Simulation summary

Calculations on Co3Pd3Si2Ge [#6] with GGA-PBEsol yield a net magnetic moment μ of 0.22 μ_B/atom.

Calculations on YFe3GaBi [P-6m2] (+1.5% uniaxial strain along [1-100]) with GGA-PBEsol yield a net magnetic moment μ of 0.00 μ_B/atom.

Calculations on PbCdMnFe [#99] (at 6 GPa) with SCAN yield a net magnetic moment μ of 1.61 μ_B/atom.

Calculations on ReSnSe4 [#10] (at 1 GPa) with GGA-PBE yield a net magnetic moment μ of 0.00 μ_B/atom.

With r²SCAN, we obtain for delafossite CuEuO2 a net magnetic moment μ of 1.50 μ_B/atom.

With GGA-PBE, we obtain for CuAl2Co [#187] a net magnetic moment μ of 0.11 μ_B/atom.

With GGA-PBE, we obtain for CrHf3C2N2 [#99] (-0.5% biaxial strain in the (001) plane) a net magnetic moment μ of 0.34 μ_B/atom.

With GGA-PBEsol, we obtain for spinel MnLu2S4 (+1.5% uniaxial strain along [110], other dimensions held) a net magnetic moment μ of 0.71 μ_B/atom.

Calculations on Zn2Co3O8 [#186] (+0.5% biaxial strain in the (0001) plane) with GGA-PBEsol yield a net magnetic moment μ of 0.23 μ_B/atom.

With GGA-PBEsol, we obtain for Mn6InGaC2 [P4/mmm] a net magnetic moment μ of 0.96 μ_B/atom.

Calculations on VTaTi2S8 [#35] with HSE yield a net magnetic moment μ of 0.15 μ_B/atom.

Calculations on Cd2Ni5VC2 [#127] with GGA-PBE yield a net magnetic moment μ of 0.04 μ_B/atom.

Calculations on TaRuBa2O6 [#123] with GGA-PBE yield a net magnetic moment μ of 0.11 μ_B/atom.

With GGA-PBEsol, we obtain for NiFe3B2 [#42] (-2% biaxial strain in the (001) plane) a net magnetic moment μ of 0.84 μ_B/atom.

Calculations on NbYMn2O6 [#9] with GGA-PBE yield a net magnetic moment μ of 1.00 μ_B/atom.

With PBE+U, we obtain for FeLi2C2O6 [#14] a net magnetic moment μ of 0.00 μ_B/atom.

With DFT-LDA, we obtain for Mn2As [#129] (+2.4% uniaxial strain along [110], other dimensions held) a net magnetic moment μ of 1.69 μ_B/atom.

With PBE+U, we obtain for Cr4ZnCuO8 [#216] a net magnetic moment μ of 0.79 μ_B/atom.

With PW91, we obtain for L12 FePd3 a net magnetic moment μ of 1.06 μ_B/atom. As measured, it has a saturation moment per atom of 1.09 μB (Cu3Au type, 0 K, ordered state).

With GGA-PBEsol, we obtain for Fe2PBr [#160] a net magnetic moment μ of 0.82 μ_B/atom.

Calculations on Ni2EuKAs2 [#164] with GGA-PBEsol yield a net magnetic moment μ of 0.96 μ_B/atom.

With GGA-PBE, we obtain for Pt7Co6Fe [#123] (at 10 GPa) a net magnetic moment μ of 1.20 μ_B/atom.

With r²SCAN, we obtain for FeCu2AgF7 [#15] a net magnetic moment μ of 0.00 μ_B/atom.

With GGA-PBEsol, we obtain for Mn4O5 [#63] (remark: not the ground state) a net magnetic moment μ of 1.93 μ_B/atom.